With DFT (LDA), we obtain for AgCuO (Cmme, no. 67) (remark: doubtful: it includes the strain energy of another functional's geometry) a formation energy from the elements of -0.29 eV atom⁻¹.
With SevenNet-0 (machine-learned potential), we obtain for Pt2SbAs (P-6m2) a formation energy from the elements of -0.35 eV atom⁻¹.